Calculated properties

compound	case	theory	maximum attractive force on the departing SiH [eV/Å]	increase in SiH height at maximum force F_max [Å]	off-normal angle of the SiH trajectory as it gets clear of the surface [°]	E_trans,∥(SiH) on clearing the surface [eV]	ro-vibrational KE of SiH upon detachment from the surface [eV]	slab KE as the SiH fragment clears the surface [eV]
4H-SiC(0001), with one H on each top Si atom	recoil ejection of SiH from the surface, kick 50° from the outward normal at a random open azimuth to the group SiH as a whole, which has 3 Si-C bonds to the surface and whose Si lies 1.49 Å below the highest atom, 0.98 nm² cell at 0 K, one trajectory after a recoil of 14.91 eV	r2SCAN molecular dynamics	3.96	0.950	73	0.94	0.05	2.30